First-principles data

LiCoAs (P4/nmm, #129), (001) surface plane, thickness t = 12.3 Å / GGA-PBE / mean nearest-neighbour (NN) spacing: 2.462 Å / film thickness t from the outermost nuclear positions: 9.953 Å / shortest nearest-neighbor distance: 2.344 Å
NiHI (P6_3/mmc, #194), (11-20) surface plane, thickness t = 8.8 Å / vdW-DF / surface energy per unit area: 0.29 J/m2
LaYCo4Au4As4 (Pm, #6) / GGA-PBEsol / mean atomic volume: 16.7 Å³ per atom
B3 MgSe, (110) surface plane, thickness t = 12.6 Å / r²SCAN / electron affinity χ: 3.13 eV
Al2NP (P-4m2), (100) surface, 5.3 Å film / r²SCAN / electron affinity χ: 4.24 eV
In2GaP2As (Imm2, #44), (010) surface plane, thickness t = 12.3 Å / vdW-DF-C09 / electron affinity χ: 3.87 eV
HfSn2GeO8 (Imm2, #44), neutral vacancy on the O sublattice (site 2 of 4), 36-atom host supercell, chemical potentials taken from the elemental phases / SevenNet-l3i5 (machine-learned potential) / formation energy E_f: 4.34 eV
GeSb2SeTe3, neutral vacancy on the Te sublattice (next to 3 Ge and 3 Sb) in a sheet, supercell size: 28 atoms / WC (remark: doubtful) / ionization energy: 5.01 eV
ZrSnS2Se2 (Pm, #6), 2D form, 2L / LDA / E_vac − EF: 6.12 eV
W3Mo5N8 (Pm), neutral O interstitial, 32-atom cell, from the pure elements / r2SCAN+rVV10 (remark: doubtful: it includes the strain energy of another functional's geometry) / formation energy E_f: 2.56 eV
CsRbO2 (Imm2, #44) / GGA-PBEsol / K0: 26 GPa
B20 PtAl (P2_13, #198), (001) surface plane, thickness t = 7.3 Å / MEAM (force field) / surface energy per unit area: 1.26 J/m2